DFT results

DFT (r2SCAN) gives an In atom (bonded to 6 O; 3.96 Å from the defect) at an O vacancy holding one H (charge -1; as H on metal; the missing O was bonded to 2 In and 1 Ga; nearest metals In at 1.6 Å, Ga at 1.8 Å, In at 2.2 Å, In at 3.5 Å and In at 3.5 Å) in amorphous In-Ga oxide (In:Ga = 2:1) (remark: such values missed their lab check, which had only other elements; a learned potential made the glass; it may ionize in a larger cell; metals trap two of the electrons, and in HSE06 such forms are almost never as stable as charge +1; the sign means little, as η is near 1) a quadrupole coupling C_Q of ¹¹⁵In of 61 MHz and a field-gradient asymmetry η of 0.94.

RPBE ΔSCF on r2SCAN+rVV10 geometries predicts that a Hf atom (bonded to O and 11 C, and to O of the surface) of intact adsorbed Hf(MeCp)2Me(OMe) on O-precovered Ru(0001) (0.25 ML, hcp sites, 2×2) (adsorbed at a surface density of 0.57 × 10¹⁴ per cm²) (remark: its lab check passed, but had no case like this; its calibration, in a metal, may not carry over; at best metastable, as a reacted form is lower; less sure for a transition metal in a compound) has a core-level Hf 4f7/2 binding energy (from the Fermi level, calibrated to one measured line) of 15.76 eV.

DFT (r2SCAN) gives Pd replacing N in vanadium nitride V2N (space group P-31m, trigonal) (lowest-energy inequivalent site) a Bader charge of Pd of -1.48 e, a magnetic moment of Pd of 0 μB, a relaxation volume of 14.3 Å³ and a shortest Pd-V distance of 2.21 Å.

RPBE//r2SCAN+rVV10 gives the etch step *Ga + *SbH2 + HF(g) → *Ga-F + SbH3(g) (HF turning SbH2 into SbH3; once the site has reacted with 2 HF) on bare GaSb(110) surface (1.58 nm² surface cell) (remark: not checked against measurements; the reference surface relaxed to a lower form) an adsorption energy before reaction (negative if bound) of -0.25 eV, a reaction energy (from the separated reactants to the separated products) of 0.50 eV and a reaction energy (from the separated reactants to the adsorbed products, before desorption) of 0.63 eV.

HSE06 (partly with r2SCAN force constants) + T-matrix and Boltzmann transport predicts that Br replacing O in β-Ga2O3 (1 × 10²⁰ defects per cm³ in charge state +1, on the three-coordinate oxygen site next to two octahedrally coordinated gallium atoms, excluding scattering by free carriers) (remark: the same calculation in r2SCAN missed its lab check on dopants that give free carriers; the defect's scattering is probably a little low) has a mean phonon-defect scattering rate (1.5 THz) of 3.4 ns⁻¹, a mean phonon-defect scattering rate (2 THz) of 22 ns⁻¹, a mean phonon-defect scattering rate (3 THz) of 51 ns⁻¹, a mean phonon-defect scattering rate (4 THz) of 100 ns⁻¹ and a mean phonon-defect scattering rate (6 THz) of 110 ns⁻¹.

ωB97X-D3(BJ) gives the gas-phase reaction of CoCl2 with HI giving the oxidative-addition product CoHCl2I (remark: spin-contaminated; a species has a lower, rearranged form) a reaction entropy at 298 K and 1 bar of -111.0 J/(mol K) and a zero-point contribution to the reaction enthalpy of 3.1 kJ/mol.

RPBE ΔSCF on r2SCAN+rVV10 geometries gives a Br atom (bonded to 3 W of the surface; one of 2 alike) of reacted Br2 (split into 2 × Br (on W)) on adsorbate-free W (110) facet (adsorbed at a surface density of 0.88 × 10¹⁴ per cm²) (remark: not checked against measurements; other products may be lower) a core-level Br 3d5/2 binding-energy shift (relative to Br bonded to Br in gaseous Br2, after adding the adsorbate-free surface's work function) of -2.80 eV.

DFT (r2SCAN) predicts that an In atom (with a share of the trapped electrons; neighbours O at 2.10, 2.10 and 2.19 Å; nearest metal In at 3.02 Å; 1.81 Å from the defect) at an O vacancy (charge 0; the missing O was bonded to 2 In and 2 Zn; nearest metals In at 1.8 Å, In at 1.9 Å, Zn at 2.0 Å, Zn at 2.6 Å and Ga at 3.7 Å) in amorphous In-Ga-Zn-O (In:Ga:Zn = 5:1:6) (remark: such values missed their lab check, which had only other elements; a learned potential made the glass) has a quadrupole coupling C_Q of ¹¹⁵In of -279 MHz and a field-gradient asymmetry η of 0.45.

r2SCAN on HSE06 geometries gives Ga replacing Al neighboring Ge replacing Al in wurtzite AlN (space group P63mc, hexagonal) (charge 0, spin 1/2, about Cs symmetry, nucleus: Al with 4 N at 1.86 to 1.89 Å, 3.19 Å from the atom with the most spin) (remark: this charge is never the stable one) a quadrupole coupling eQVzz/h of ²⁷Al of 1.76 MHz and a net spin on the atom (in its Voronoi cell) of 0.014 electrons.

ωB97M-V/SMD//B3LYP-D4 gives the second transition state in the aqueous cleavage of the Si-O bond of Si(CF3)(OH)2-OSiH3 (a cluster model of a low-k film or a silane's monolayer) by OH⁻ (3 further explicit waters, etchant at 1 mol/L, associative path; at this point: Si-O breaks) a Si-O Wiberg bond order (bond to the leaving group) of 0.18, an intrinsic atomic orbital charge on the central Si of 1.75 e and an intrinsic atomic orbital charge on the leaving O of -1.03 e.

ωB97M-V//ωB97X-D3(BJ) predicts that the gas-phase dissociation WOCl4(py)⁻ → WCl4(py)⁻ + O (py: pyridine) (remark: not checked against measurements; far from the other functionals) has a dissociation energy at 0 K of 6.89 eV.

DFT (r2SCAN) gives an In atom (neighbours O at 2.08, 2.08, 2.09, 2.20 and 2.28 Å; nearest metal Zn at 3.09 Å; 4.31 Å from the defect) at an O vacancy holding one H (charge 0; as H on metal; the missing O was bonded to 2 In and 2 Zn; nearest metals In at 2.0 Å, Zn at 2.2 Å, Zn at 2.2 Å, In at 2.2 Å and Ga at 2.7 Å) in low-density a-InGaZnO4 model with ρ = 5.24 g·cm⁻³ (remark: not checked against measurements; a learned potential made the glass; it may ionize in a larger cell; this method's Ga and In couplings were 30 to 70% too small in two measured radicals; the isotropic part lacks core polarization; this form is never the stable one in HSE06) an isotropic ¹¹⁵In hyperfine coupling of 146 MHz, a principal ¹¹⁵In hyperfine value (smallest in size) of 141 MHz, a principal ¹¹⁵In hyperfine value (middle in size) of 142 MHz and a principal ¹¹⁵In hyperfine value (largest in size) of 154 MHz.